First-principles data

Y3Ni19B10 (space group C2/m) / r²SCAN / modulus of rigidity 87.4 GPa / Young's modulus 231 GPa / Poisson's coefficient ν 0.32 / theoretical density 7.63 g/cm³ / bulk modulus 218 GPa / Ranganathan–Ostoja-Starzewski anisotropy index 0.26
Y2Cu7Al (space group P-4m2) / r²SCAN / modulus of rigidity 29.0 GPa / Young's modulus 79.8 GPa / Poisson's coefficient ν 0.38 / theoretical density 6.77 g/cm³ / bulk modulus 106 GPa / Ranganathan–Ostoja-Starzewski anisotropy index 0.74